DFT results

1. OH-terminated amorphous SiO$_2$ (4.1 OH nm⁻²), reaction O-H* + Ru(EtCp)2 → O-Ru(EtCp)* + EtCpH (Ru(EtCp)2 = bis(ethylcyclopentadienyl)ruthenium) at a full inhibitor layer of hexamethyldisilazane (bound by SiMe3(NHSiMe3) + H* → SiC3H9* + SiC3H11N; 2.8 per nm²), less one molecule per cell,, surface cell area 1.45 nm²: r2SCAN+rVV10 (remark: not checked against measurements; one patch of a glass that a learned potential made; the slab has a lower form) transition-state energy relative to the separated reactants 1.54 eV, E$_a$ from the adsorbed state 2.28 eV, energy of the adsorbed products relative to the separated reactants 0.74 eV, ΔE$_{rxn}$ (separated reactants → separated products) 2.03 eV